First-principles data

compound, system, functional, remark, result
"the aqueous cleavage of the Zn-O bond of Zn(OH)(H2O)2-OZn(OH)(H2O)2 (a cluster model of an oxide of In, Ga, Zn or Sn, such as IGZO or ITO) by HO2⁻ (keeping its O-O bond)", "3 further explicit waters, etchant at 1 mol/L, a path on which the metal first binds the new group", r2SCAN-D4/SMD//B3LYP-D4, "this method missed its lab check; the change with temperature is unreliable; the metal has fewer neighbors than in many solids, so may react far more easily than its film; the metal may hold too few waters; ωB97M-V's barriers on metals are below measured ones; forms with a further bridge, which can be much lower, were left out", "log10 of the Eyring rate per bond in s⁻¹ (80 °C, 1 mol/L of etchant) 9.5"
the aqueous cleavage of the Si-O bond of Si(OSiH3)2(OH)-OSiH3 (a cluster model of SiO2) by HF with H3O⁺, "3 further explicit waters, etchant at 1 mol/L, its parts already together, associative path", DLPNO-CCSD(T)/CBS//B3LYP-D4 plus ωB97M-V/SMD solvation, this method missed its lab check; the change with temperature is unreliable, "log10 of the Eyring rate per bond in s⁻¹ (80 °C, 1 mol/L of preassociated etchant) -0.5"
the aqueous cleavage of the Si-N bond of Si(CH3)3-NHSiH3 (a cluster model of SiCN) by water, "3 further explicit waters, in pure water, direct path with no adduct", r2SCAN-D4/SMD//B3LYP-D4, this method missed its lab check; the change with temperature is unreliable; ωB97M-V's Si-N barriers are far below those from measured etch rates, "log10 of the Eyring rate per bond in s⁻¹ (80 °C, in pure water) -5.7; log10 of the Eyring rate per bond in s⁻¹ (160 °C, in pure water) -3.8"
"aqueous Si(OH)3-NHSi(CH3)3 + HF reaction (Si–N cleavage, SiCN cluster model)", "3 further explicit waters, etchant at 1 mol/L, associative path", r2SCAN-D4/SMD//B3LYP-D4, this method missed its lab check; the change with temperature is unreliable; ωB97M-V's Si-N barriers are far below those from measured etch rates, "log10 of the Eyring rate per bond in s⁻¹ (80 °C, 1 mol/L of etchant) 8.6"
reaction of water with GeH(GeH3)2-H (a cluster model for germanium) that breaks the Ge-H bond in aqueous solution, "3 further explicit waters, in pure water, direct path with no adduct", LC-ωPBE-D3(BJ)/SMD//B3LYP-D4, this method missed its lab check; the change with temperature is unreliable; ωB97M-V's barriers for Ge and SiGe are far above those from measured etch rates, "log10 of the Eyring rate per bond in s⁻¹ (80 °C, in pure water) -16.6; log10 of the Eyring rate per bond in s⁻¹ (160 °C, in pure water) -12.7"
reaction of F⁻(aq) with the low-k SiOCH model cluster Si(OSiH3)3-CH3 that breaks the Si–C bond, "3 further explicit waters, etchant at 1 mol/L, associative path", r2SCAN-D4/SMD//B3LYP-D4, "this method missed its lab check; the change with temperature is unreliable; B3LYP-D4 and ωB97M-V disagree, so the saddle may be misplaced", "log10 of the Eyring rate per bond in s⁻¹ (80 °C, 1 mol/L of etchant) -14.8"
the aqueous cleavage of the Ge-H bond of GeH2(GeH3)-H (a cluster model of germanium) by HF2⁻, "3 further explicit waters, etchant at 1 mol/L, direct path with no adduct", r2SCAN-D4/SMD//B3LYP-D4, this method missed its lab check; the change with temperature is unreliable; ωB97M-V's barriers for Ge and SiGe are far above those from measured etch rates, "log10 of the Eyring rate per bond in s⁻¹ (80 °C, 1 mol/L of etchant) -6.2"
"aqueous InCl2(H2O)-AsH2 + H3PO4 reaction (In–As cleavage, InAs cluster model)", "3 further explicit waters, etchant at 1 mol/L, a path on which the metal first binds the new group", PBE0-D3(BJ)/SMD//B3LYP-D4, "this method missed its lab check; the change with temperature is unreliable; the metal has fewer neighbors than in many solids, so may react far more easily than its film; the metal may hold too few waters; ωB97M-V's barriers on metals are below measured ones", "log10 of the Eyring rate per bond in s⁻¹ (80 °C, 1 mol/L of etchant) 4.1; log10 of the Eyring rate per bond in s⁻¹ (160 °C, 1 mol/L of etchant) 3.7"
cleavage of the Y–O bond by H2O2 (O–O bond retained) in water for the Y(OH)2(H2O)-OY(OH)2(H2O) cluster model of Y2O3, "3 further explicit waters, etchant at 1 mol/L, a path on which the metal first binds the new group", r2SCAN-D4/SMD//B3LYP-D4, "this method missed its lab check; the change with temperature is unreliable; the metal has fewer neighbors than in many solids, so may react far more easily than its film; the metal may hold too few waters; ωB97M-V's barriers on metals are below measured ones; forms with a further bridge, which can be much lower, were left out", "log10 of the Eyring rate per bond in s⁻¹ (80 °C, 1 mol/L of etchant) 5.8"
the aqueous cleavage of the Si-O bond of SiH(OH)2-OSiH3 (a cluster model of hydrogen silsesquioxane) by OH⁻, "3 further explicit waters, etchant at 1 mol/L, associative path", LC-ωPBE-D3(BJ)/SMD//B3LYP-D4, this method missed its lab check; the change with temperature is unreliable, "log10 of the Eyring rate per bond in s⁻¹ (80 °C, 1 mol/L of etchant) 4.5"
aqueous cleavage of the P-O bond of [PH(O)(OH)-OPH(O)2]⁻ by water, "3 further explicit waters, in pure water, direct path with no adduct", LC-ωPBE-D3(BJ)/SMD//B3LYP-D4, this method missed its lab check; the change with temperature is unreliable, "log10 of the Eyring rate per bond in s⁻¹ (80 °C, in pure water) -2.4; log10 of the Eyring rate per bond in s⁻¹ (160 °C, in pure water) -1.0"
"breaking of the Si-N bond in a cluster model of SiCN, Si(NH2)3-NHSi(CH3)3, on reaction with OH⁻ in the aqueous phase", "3 further explicit waters, etchant at 1 mol/L, associative path", LC-ωPBE-D3(BJ)/SMD//B3LYP-D4, this method missed its lab check; the change with temperature is unreliable; ωB97M-V's Si-N barriers are far below those from measured etch rates, "log10 of the Eyring rate per bond in s⁻¹ (80 °C, 1 mol/L of etchant) -0.4"
oxidation of the Ge–H bond in GeF3-H by HO2⁻ in water, "3 further explicit waters, etchant at 1 mol/L, multistep oxidation", r2SCAN-D4/SMD//B3LYP-D4, this method missed its lab check; the change with temperature is unreliable; ωB97M-V's barriers for Ge and SiGe are far above those from measured etch rates, "log10 of the Eyring rate per bond in s⁻¹ (80 °C, 1 mol/L of etchant) 2.4"
"reaction Ge(OH)3-OH + F⁻ (Ge–O cleavage, aq)", "3 further explicit waters, etchant at 1 mol/L, associative path", r2SCAN-D4/SMD//B3LYP-D4, this method missed its lab check; the change with temperature is unreliable, "log10 of the Eyring rate per bond in s⁻¹ (80 °C, 1 mol/L of etchant) 3.4"
Ge-O bond breaking by F⁻(aq) in GeO2 modeled as a GeF3-OGe(OH)3 cluster, "3 further explicit waters, etchant at 1 mol/L, associative path", LC-ωPBE-D3(BJ)/SMD//B3LYP-D4, this method missed its lab check; the change with temperature is unreliable, "log10 of the Eyring rate per bond in s⁻¹ (80 °C, 1 mol/L of etchant) 7.4"
aqueous HO2⁻ etch step that breaks the Al-O bond of the Al2O3 model cluster Al(OH)2(H2O)-OAl(OH)2(H2O) but not the etchant's O-O bond, "3 further explicit waters, etchant at 1 mol/L, a path on which the metal first binds the new group", r2SCAN-D4/SMD//B3LYP-D4, "this method missed its lab check; the change with temperature is unreliable; the metal has fewer neighbors than in many solids, so may react far more easily than its film; the metal may hold too few waters; ωB97M-V's barriers on metals are below measured ones; forms with a further bridge, which can be much lower, were left out", "log10 of the Eyring rate per bond in s⁻¹ (80 °C, 1 mol/L of etchant) 5.8"
aqueous-phase Si–N bond cleavage by H2O in the silicon nitride model cluster Si(NHSiH3)(OH)2-NHSiH3, "3 further explicit waters, in pure water, associative path", ωB97M-V/C-PCM//B3LYP-D4, this method missed its lab check; the change with temperature is unreliable; ωB97M-V's Si-N barriers are far below those from measured etch rates, "log10 of the Eyring rate per bond in s⁻¹ (80 °C, in pure water) -3.5; log10 of the Eyring rate per bond in s⁻¹ (160 °C, in pure water) -2.5"
the aqueous cleavage of the Si-O bond of Si(OH)2(O⁻)-OSiH3 (a cluster model of SiO2 in an alkali) by F⁻, "3 further explicit waters, etchant at 1 mol/L, associative path", LC-ωPBE-D3(BJ)/SMD//B3LYP-D4, this method missed its lab check; the change with temperature is unreliable; continuum solvation is poor at so high a charge, "log10 of the Eyring rate per bond in s⁻¹ (80 °C, 1 mol/L of etchant) 1.9"
attack by HF(aq) on the SiON model cluster Si(NH2)2(OH)-OSiH3 with rupture of the Si–O bond, "3 further explicit waters, etchant at 1 mol/L, associative path", DLPNO-CCSD(T)/CBS//B3LYP-D4 plus ωB97M-V/SMD solvation, "this method missed its lab check; the change with temperature is unreliable; probably overstates the barrier, as another protonated group would leave first", "log10 of the Eyring rate per bond in s⁻¹ (80 °C, 1 mol/L of etchant) 1.1"
"breaking of the Si-O bond in a cluster model of SiO2, Si(OH)3-OSiH3, on reaction with HF2⁻ in the aqueous phase", "3 further explicit waters, etchant at 1 mol/L, associative path", PBE0-D3(BJ)/SMD//B3LYP-D4, this method missed its lab check; the change with temperature is unreliable, "log10 of the Eyring rate per bond in s⁻¹ (80 °C, 1 mol/L of etchant) 4.1"
Si–O bond cleavage in Si(OSiH3)2(OH)-OSiH3 (SiO2 cluster model) by HF with HCl in aqueous solution, "3 further explicit waters, etchant at 1 mol/L, its parts already together, associative path", ωB97M-V/C-PCM//B3LYP-D4, this method missed its lab check; the change with temperature is unreliable, "log10 of the Eyring rate per bond in s⁻¹ (80 °C, 1 mol/L of preassociated etchant) 1.0"
reaction of NH3 with the aluminum silicate model compound Al(OH)2(H2O)-OSi(OH)3 to break the Al–O bond under aqueous conditions, "3 further explicit waters, etchant at 1 mol/L, a path on which the metal first binds the new group", PBE0-D3(BJ)/SMD//B3LYP-D4, "this method missed its lab check; the change with temperature is unreliable; the metal has fewer neighbors than in many solids, so may react far more easily than its film; the metal may hold too few waters; ωB97M-V's barriers on metals are below measured ones; forms with a further bridge, which can be much lower, were left out", "log10 of the Eyring rate per bond in s⁻¹ (80 °C, 1 mol/L of etchant) 4.2"
the aqueous cleavage of the Si-O bond of SiF3-OGe(OH)3 (a cluster model of SiGe's oxide) by HF2⁻, "3 further explicit waters, etchant at 1 mol/L, associative path", LC-ωPBE-D3(BJ)/SMD//B3LYP-D4, this method missed its lab check; the change with temperature is unreliable, "log10 of the Eyring rate per bond in s⁻¹ (80 °C, 1 mol/L of etchant) 8.3"
H3PO4-assisted hydrolysis of the Si–O bond in Si(CH3)(OH)2-OSi(OH)3 (a low-k organosilicate cluster model) in aqueous solution, "3 further explicit waters, etchant at 1 mol/L, direct path with no adduct", PBE0-D3(BJ)/SMD//B3LYP-D4, this method missed its lab check; the change with temperature is unreliable, "log10 of the Eyring rate per bond in s⁻¹ (80 °C, 1 mol/L of etchant) -1.0; log10 of the Eyring rate per bond in s⁻¹ (160 °C, 1 mol/L of etchant) -0.7"
the aqueous oxidation of the Si-Si bond of Si(SiH3)(OH)F-SiH3 (a cluster model of silicon) by peracetic acid, "3 further explicit waters, etchant at 1 mol/L, multistep oxidation", ωB97M-V/C-PCM//B3LYP-D4, this method missed its lab check; the change with temperature is unreliable, "log10 of the Eyring rate per bond in s⁻¹ (80 °C, 1 mol/L of etchant) 0.2"
the aqueous cleavage of the Si-O bond of Si(CH2Cl)(OH)2-OSiH3 (a cluster model of a low-k film or a silane's monolayer) by HF, "3 further explicit waters, etchant at 1 mol/L, associative path", PBE0-D3(BJ)/SMD//B3LYP-D4, this method missed its lab check; the change with temperature is unreliable, "log10 of the Eyring rate per bond in s⁻¹ (80 °C, 1 mol/L of etchant) 3.0"
Si-Si bond cleavage in Si(OH)3-SiH3 (a cluster model of silicon) by HF in aqueous solution, "4 further explicit waters, etchant at 1 mol/L, associative path", LC-ωPBE-D3(BJ)/SMD//B3LYP-D4, this method missed its lab check; the change with temperature is unreliable, "log10 of the Eyring rate per bond in s⁻¹ (80 °C, 1 mol/L of etchant) -1.4"
"Si-Si bond hydrolysis (Si cluster model: Si(SiH3)(OH)2-SiH3, assisting base: ethylenediamine, solvent: water)", "3 further explicit waters, etchant at 1 mol/L, associative path", r2SCAN-D4/SMD//B3LYP-D4, this method missed its lab check; the change with temperature is unreliable, "log10 of the Eyring rate per bond in s⁻¹ (80 °C, 1 mol/L of etchant) 4.9"
the aqueous cleavage of the Si-N bond of Si(NH2)3-N(SiH3)2 (a cluster model of silicon nitride) by HO2⁻ (keeping its O-O bond), "3 further explicit waters, etchant at 1 mol/L, associative path", LC-ωPBE-D3(BJ)/SMD//B3LYP-D4, this method missed its lab check; the change with temperature is unreliable; ωB97M-V's Si-N barriers are far below those from measured etch rates, "log10 of the Eyring rate per bond in s⁻¹ (80 °C, 1 mol/L of etchant) -0.5"
the aqueous cleavage of the Ga-N bond of Ga(OH)2(H2O)-NH2 (a cluster model of GaN) by acid hydrolysis with H3O⁺, "3 further explicit waters, etchant at 1 mol/L, hydrolysis", r2SCAN-D4/SMD//B3LYP-D4, "this method missed its lab check; the change with temperature is unreliable; the metal has fewer neighbors than in many solids, so may react far more easily than its film; the metal may hold too few waters; ωB97M-V's barriers on metals are below measured ones", "log10 of the Eyring rate per bond in s⁻¹ (80 °C, 1 mol/L of etchant) 6.1; log10 of the Eyring rate per bond in s⁻¹ (160 °C, 1 mol/L of etchant) 5.5"
the aqueous cleavage of the Si-Si bond of SiH-Si across the dimer of a nine-atom cage cut from Si(100) and capped with H (a cluster model of silicon) by HF, "3 further explicit waters, etchant at 1 mol/L, direct path with no adduct", r2SCAN-D4/SMD//B3LYP-D4, "this method missed its lab check; the change with temperature is unreliable; rough, as its top isn't a saddle", "log10 of the Eyring rate per bond in s⁻¹ (80 °C, 1 mol/L of etchant) -2.7"
Ge–Ge bond-breaking reaction between water and Ge(GeH3)(OH)2-GeH3 (a cluster representing germanium) under aqueous conditions with H3PO4 as the assisting species, "3 further explicit waters, etchant at 1 mol/L, direct path with no adduct", r2SCAN-D4/SMD//B3LYP-D4, this method missed its lab check; the change with temperature is unreliable; ωB97M-V's barriers for Ge and SiGe are far above those from measured etch rates, "log10 of the Eyring rate per bond in s⁻¹ (80 °C, 1 mol/L of etchant) -7.3; log10 of the Eyring rate per bond in s⁻¹ (160 °C, 1 mol/L of etchant) -5.6"